| Compound | Case | Method | Remark | Result |
|---|---|---|---|---|
| a stack of MoS2, WS2 and WS2 (bottom to top) in AbA BaB AbA stacking | sites lettered from the bottom, anions in capitals, strained to a common lattice | LDA | not checked against measurements | lattice constant 3.127 Å; electrostatic potential difference (vacuum above minus vacuum below) 40.7 mV; out-of-plane 2D polarization (positive upward) 0.360 pC/m |
| gaseous TiCpBr | name: bromo(cyclopentadienyl)titanium | B2GP-PLYP-D3(BJ)//ωB97X-D3(BJ) | not checked against measurements; a ground state's spin is unsure | adiabatic electron affinity 0.58 eV; vertical detachment energy of the anion 0.62 eV |